adsorbate-free Cu (111) facet, surface Cu atom (bonded to 9 Cu, and to Cl and Al of the adsorbate; 0.1 Å above the adsorbate-free surface's top heavy atom; one of 2 alike) beside intact adsorbed AlMeCl2, coverage 1.14 per nm² by r²SCAN ΔSCF on r²SCAN+rVV10 geometries (remark: its lab check passed, but had no case like this) -> Cu 2p3/2 binding energy (referenced to the Fermi level, calibrated to one measured line) 932.70 eV, Cu 2p3/2 chemical shift referenced to the substrate's own Cu 2p3/2 line -0.10 eV, initial-state contribution to the Cu 2p3/2 core-level shift relative to the substrate peak -0.11 eV, final-state relaxation term in BE(Cu 2p3/2) − BE(substrate Cu 2p3/2) 0.01 eV
clean Cu2O(111) slab, surface Cu atom (bonded to O, and to O of the adsorbate; 0.6 Å below the adsorbate-free surface's top heavy atom) beside reacted MeSO3H (split into CH3O3S (on Cu) and H (on O)), coverage 0.81 per nm² by PBEsol ΔSCF on r²SCAN+rVV10 geometries (remark: its lab check passed, but had no case like this; another termination may be more stable; the surface is metastable, as it has a lower form; includes a rearrangement of the slab; its calibration, in a metal, may not carry over; other products may be lower; less sure for a transition metal in a compound) -> binding energy E_b of the copper 2p3/2 level with respect to the vacuum level of the surface without adsorbates (calibrated to one measured line) 937.60 eV